{"compound": "Ti₅Si₃", "space_group": "P6₃/mcm", "system": "Sᵢ defect, lowest-energy site, S coordinated by 6 Ti, relative to gas-phase S₂", "method": "r²SCAN+rVV10 on rescaled r²SCAN geometries", "remark": "not checked against measurements", "energy of solution ΔE_sol (ZPE not included) [eV]": -3.97, "solution energy E_sol with r²SCAN ZPE [eV]": -3.93}
{"compound": "amorphous Ga-Zn-O with Ga:Zn = 1:2", "system": "O atom (bonded to 1 Ga and 3 Zn; to 1 Ga and 2 Zn without the defect; 3.74 Å from the defect) at an O vacancy holding two H (charge +2; as one H on metal and a hydroxyl; the missing O was bonded to 4 Zn; nearest metals Zn at 1.8 Å, Zn at 1.9 Å, Zn at 2.1 Å, Zn at 2.4 Å and Zn at 3.4 Å)", "method": "r²SCAN", "remark": "not checked against measurements; a learned potential made the glass; without the cell's charged background, about 0.2 eV higher per unit of positive charge; with the core hole its sign may differ", "O 1s binding energy shift without final-state effects, relative to the O average in the defect-free film [eV]": 0.49, "initial-state O 1s core-level binding energy shift relative to the same atom in the defect-free structure [eV]": 0.29}
{"compound": "gas-phase dissociative electron attachment e⁻ + P(NH2)(NHtBu)2 → P(NH2)(NHtBu)⁻ + NHtBu", "method": "r²SCAN-D4//ωB97X-D3(BJ)", "remark": "not checked against measurements", "reaction threshold energy from thermochemistry at 0 K [eV]": 2.56}
{"compound": "a-InGaZnO₄ obtained at a quenching rate of 3 K ps⁻¹", "system": "O atom (neighbours Ga at 1.87 Å (which has 4 O), Zn at 1.99 Å (5 O), In at 2.22 Å (6 O), In at 2.29 Å (6 O)), defect-free, melt-quenched sample 8, broadened by 1 eV, energy scale aligned to the experimental peak of ZnO", "method": "r²SCAN with half a core hole", "remark": "such values missed their lab check; a learned potential made the glass", "O K-edge onset energy (σ = 0.25 Mb) [eV]": 532.48, "O K-edge absorption centroid position in the 528–548 eV window [eV]": 538.96, "X-ray absorption peak energy Ep (O K edge, 1st of 2 peaks) [eV]": 537.7, "O K-edge XAS peak position (peak 2 of 2) [eV]": 546.7}
{"compound": "a C vacancy near the interface of Al2O3 on 4H-SiC(0001)", "system": "1.4 Å into the 4H-SiC from interface 1, the Si face, (0001), of 4H-SiC against Al2O3, at a site bonded to 4 Si", "method": "HSE06", "remark": "one site in one model; the defect moves or rebonds away from this site", "net spin moment, q = +4 [μ_B]": 0.00, "d(Si–Si), shortest across the vacancy in the +4 charge state [angstrom]": 2.66}
{"compound": "the gas-phase protolysis W(NH2)F5 + NH3 → W(NH2)2F4 + HF", "method": "PW6B95-D3(BJ)//ωB97X-D3(BJ)", "remark": "the same calculation in ωB97M-V missed its lab check on transition metals' reaction enthalpies", "ΔrH(298 K) [kJ/mol]": 38.5}
{"compound": "tungsten-doped c-SrTiO₃ (Pm-3m) (W on 12.5% of Ti sites, 2.1×10²¹ W atoms per cm³)", "system": "periodically doped with neutral impurities, r2SCAN cell parameters from before doping, excluding SOC", "method": "r²SCAN", "remark": "not checked against measurements", "ratio of doped to pristine band group velocity at the Fermi level, with supercell folding corrected for": 1.03, "spectral weight retained by the unfolded band at EF [%]": 94, "W character of the band at the Fermi surface [%]": 21, "projected weight of the undoped band on the atom to be replaced, at the Fermi surface [%]": 12}
{"compound": "aqueous cleavage of the Si-O bond of Si(OH)3-OB(OH)3⁻ (a cluster model of borosilicate glass) by HF2⁻ with NH4⁺", "system": "microsolvated by 3 additional H2O, c(preassociated etchant) = 1 mol/L, associative path", "method": "LC-ωPBE-D3(BJ)/SMD//B3LYP-D4", "remark": "this method missed its lab check", "Gibbs free energy of the reactant complex relative to the separated reactants at 25 °C [kJ/mol]": 4.8, "Gibbs energy of activation Δ‡G for TS1 measured from the isolated reactants (formation of the Si-F bond, 25 °C) [kJ/mol]": 49.9, "Gibbs free energy of the first intermediate (adduct) relative to the separated reactants at 25 °C [kJ/mol]": 34.9, "G_rel of the 2nd TS (H transfer, 25 °C, reference: reactants at infinite separation) [kJ/mol]": 46.5, "ΔG of the second intermediate vs. separated reactants (adduct, 25 °C) [kJ/mol]": 22.0, "free energy of the product complex with respect to the isolated reactants at 25 °C [kJ/mol]": 0.0}